Calculations on MgBeTe2 [I-42d] with r2SCAN+rVV10 yield an energy of formation of -0.71 eV/atom.
With DFT-PBEsol, we obtain for Pd13Al2(201) [C2/m] a work function of 5.18 eV.
With DFT-r2SCAN, we obtain for BaRhBi [C2/m] a shear modulus of 18 GPa and a Young's modulus of 46 GPa.
With DFT-r2SCAN, we obtain for Hf2Be2Tl(111) [P4/mbm] a surface energy of 2.11 J/m2.